First-principles data

Within HSE, ordered Cs<sub>0.4</sub>Li<sub>0.6</sub>At (#12) is found to have a theoretical width of the largest electronic gap close to E<sub>F</sub> of 3.707 eV and a theoretical HOMO-LUMO energy gap ΔE<sub>HL</sub> of 3.707 eV.
Within GGA-PBEsol, CoCuNi<sub>2</sub> (#166) is found to have a longitudinal wave velocity of the polycrystalline aggregate of 6.061 km s⁻¹, a speed of sound (shear waves, polycrystal) of 3.223 km s⁻¹ and an elastic Debye temperature θ<sub>D</sub> of 488.2 K.